Computed values

HSE06 (relaxed in HSE06) gives the N_O defect in a-In-Ga-Zn-O with a cation ratio of In:Ga:Zn = 3:2:1 (at an O position whose bonds measured 1.85 and 1.97 Å to Ga and 2.25 and 2.63 Å to In before the defect was created) (remark: a learned potential made the glass; not checked against measurements, and a related check on crystals missed; one site in one model; includes a lasting rearrangement of the glass) a correlation energy U of -0.05 eV.
HISS predicts that an N vacancy near the interface of Si3N4 on Si(111) (2.2 Å into the amorphous Si3N4 from interface 2, at a site bonded to 3 Si) (remark: one site in one model; the same calculation in HSE06 missed its lab check) has a U_eff (q = 0) of -1.55 eV.
HSE06 (relaxed in HSE06) gives the N_O defect in a-In-Ga-Zn-O with a cation ratio of In:Ga:Zn = 5:1:3 (O site whose first coordination shell was In, Zn, In and In at 2.07, 2.15, 2.23 and 2.34 Å, respectively) (remark: a learned potential made the glass; not checked against measurements, and a related check on crystals missed; one site in one model; may include the glass's own relaxation) a correlation energy U of 0.55 eV.
DD-PBE0 predicts that a defect of charge +2 consisting of holes self-trapped as a peroxide in an amorphous oxide of indium, gallium and zinc in the atomic ratio 3:1:1 (on atoms up to a few Å from a valence-band-edge O atom initially bound to Ga at 1.83 Å, Zn at 2.03 Å and In at 2.10 Å) (remark: a learned potential made the glass; not checked against measurements, and a related check on crystals missed; a single hole may be bound too weakly; one site in one model) has a correlation energy U of -0.19 eV.